First-principles data

## YIr2Ga2(101) in P4/nmm
r²SCAN results
E_surf: 1.6 J/m^2

## zincblende Ge0.5Si0.5
Boltzmann equation in r2SCAN+rVV10 results
Wigner coherence term as a fraction of the total lattice thermal conductivity at 300 K (r2SCAN, Boltzmann transport): 0.23 %
ratio of κL in the most conductive direction to that in the least conductive at 300 K (Boltzmann transport, r²SCAN): 1.00
lowest directional κL at 300 K (r2SCAN, phonon BTE): 136.73 W m-1 K-1
mean ratio of phonon line width to phonon frequency at 300 K (DFT-BTE, r2SCAN): 0.16 %
average lattice thermal conductivity at 300 K from the Boltzmann transport equation with r2SCAN: 136.73 W m-1 K-1

## MgMnTiO4 in P4_322
r2SCAN+U results
formation enthalpy: -2.9 eV/atom

## ordered AgGa0.5Al0.5Te2 in I-4
phonons at Γ and the response to a field (r2SCAN+rVV10) results
static dielectric constant εs (AMSET input): 10.6
polar phonon effective energy ħω_eff: 25 meV

## Ti3NbO8 in P2/m, (102) surface
r2SCAN+rVV10 results
work function: 4.9 eV

## CoPt2Al4 in R-3m, wavelength: 633, thickness: 10
GGA-PBEsol results
smallest principal plasma frequency ħω_p: 3.37 eV
Ep,mid/Ep,max of the three principal plasma energies: 1
reflectivity R(λ = 633 nm): 53 %
−ε′/ε″ (633 nm): 0.05
L* value: 79
CIELAB red–green component: -5

## Sc3In in Pm-3m
r²SCAN results
formation enthalpy: -0.4 eV/atom

## Hf2Sn(012) in Pnma
r²SCAN results
work function: 4.1 eV

## pyroxene CaZnGe2O6
HSE results
computed direct gap Eg^dir: 4.70 eV
computed E_gap with SO coupling: 4.55 eV
crystallographic density Dx: 4.76 g/cm3
E_compound − E_competing phases: 18 meV atom⁻¹

## Rb3Nb(O2)4 in I-42m
DD-r2SCANH with spin-orbit coupling results
computed bandgap: 7.0 eV

## CuV2O6 in P-1, gap: HSE06, wavelength: 589, thickness: 500
r2SCAN+U with independent particles and HSE06's gap, at long wavelengths results
zero-frequency IPA refractive index n(0): 2.20
static birefringence Δn (IPA): 0.225

## ScNbN2(10-13) in P6_3/mmc
r²SCAN results
work function: 2.9 eV

## Sc3HfN4 in Cmmm
r2SCAN, from the optical spectrum results
free-carrier plasma energy: 5.17 eV

## AsSe2 in C2
r2SCAN+D4 results
modulus of rigidity: 9 GPa
elastic modulus: 22 GPa

## Ti6TaRh5 in P4/mmm, (112) surface
r²SCAN results
work function: 4.0 eV

## SrCu4Si in Cmmm
r²SCAN results
total magnetic moment per atom: 0.0 μ_B/atom

## Mg2CoV2O8 in Cmce
r2SCAN+U results
modulus of rigidity: 67 GPa
elastic modulus: 171 GPa

## U3Co2Si7 in Cmmm
r²SCAN results
maximum magnetic moment on an individual atom: 2.16 Bohr magnetons
magnetization: 0.00 T
absolute value of the spin polarization at EF: 0.00 %
magnetic energy difference ΔE = E_other − EFM (lowest-energy other order): -47 meV per magnetic atom

## La2Y2Rh3 in I2_13
r²SCAN results
formation enthalpy: -0.8 eV/atom

## KPd2As2 in I4/mmm
r2SCAN+rVV10 results
modulus of rigidity: 26 GPa
elastic modulus: 70 GPa

## LaFe4Sb12 in Im-3
r²SCAN results
total magnetic moment per atom: 0.0 μ_B/atom

## Hf3Zr2Si4 in P4_12_12
r2SCAN, at 300 K with vibrations results
r2SCAN volume at 300 K including vibrational effects: 18.11 Å3/atom

## Sn5Te6 in R-3m
HSE06+D3 results
computed bandgap: 0.0 eV

## BaSrO2 in R-3m
HSEsol results
total magnetic moment per atom: 0.0 μ_B/atom

## CuZn2GaTe4 in I-42m, temperature: 300
GGA-PBEsol results
largest principal value of the PBEsol BTE lattice thermal conductivity tensor at 300 K: 12.27 W m-1 K-1
orientation-averaged κph at 300 K with all elements monoisotopic, from PBEsol Boltzmann transport: 12.49 W m-1 K-1
four-phonon scattering fraction for heat-carrying phonons at 300 K (BTE, PBEsol): 17.8 %
MFP above which phonons contribute half of κL at 300 K from the Boltzmann transport equation with PBEsol: 194.4 nm
κ_lat (a axis, 300 K, PBEsol BTE): 12.27 W m-1 K-1
PBEsol phonon thermal conductivity in the b direction at 300 K from Boltzmann transport theory: 12.27 W m-1 K-1

## TlPb2Se3 in Immm
r2SCAN+rVV10 results
formation enthalpy: -0.5 eV/atom

## Ti2Ta5 in C2/m
r²SCAN results
V/N: 18 Å3/atom

## Ni2Co(PO4)2 in P21/c
r2SCAN+U, with HSE06's ε∞ results
εs: 6

## Th2In in I4/mcm
the Boltzmann equation for a metal (on r2SCAN's electron-phonon coupling, with PBEsol's spin-orbit correction) results
r2SCAN electron mean free path at 300 K, including any spin-orbit correction: 4.3 nm
phonon-limited electrical resistivity at 300 K (r2SCAN, including any spin-orbit correction): 54.79 μΩ cm
ρ(300 K) for 8 nm × 8 nm wire (r2SCAN, SOC-corrected where applicable): 54.8 μΩ cm
Drude momentum relaxation time of electrons at 300 K in r2SCAN, with any spin-orbit coupling correction included: 10.5 fs
resistivity anisotropy ρ_max/ρ_min: 1.90
phonon contribution to the resistivity at T = 300 K along the best-conducting axis: 37.47 μΩ cm

## Li4GaCr3O8 in P2/m
Boltzmann equation in r2SCAN+U results
r2SCAN+U BTE mode-averaged phonon linewidth normalized by frequency at 300 K: 2.38 %

## SnWO4 in Pna2_1
DD-RSH-CAM with spin-orbit coupling results
computed DD-RSH-CAM minimum direct gap minus fundamental gap: 0.01 eV

## ZnInAsSe in R3m
Boltzmann equation in r2SCAN+rVV10 results
Wigner coherence term as a fraction of the total lattice thermal conductivity at 300 K (r2SCAN, Boltzmann transport): 0.81 %
ratio of κL in the most conductive direction to that in the least conductive at 300 K (Boltzmann transport, r²SCAN): 1.08
lowest directional κL at 300 K (r2SCAN, phonon BTE): 9.79 W m-1 K-1
mean ratio of phonon line width to phonon frequency at 300 K (DFT-BTE, r2SCAN): 1.56 %
average lattice thermal conductivity at 300 K (r2SCAN+rVV10): 10.1 W m-1 K-1